crystal; functional; imaginary part of the interband dielectric function averaged over 800–2500 nm; mean absorption cross section per unit volume of a small sphere in water at wavelengths from 700 to 1350 nm [μm² per μm³]; mean absorption cross section per unit volume of a small sphere in water at wavelengths from 400 to 700 nm [μm² per μm³]
antiperovskite Ti₃AlN; DFT (r2SCAN); 27.3; 6.2; 11.6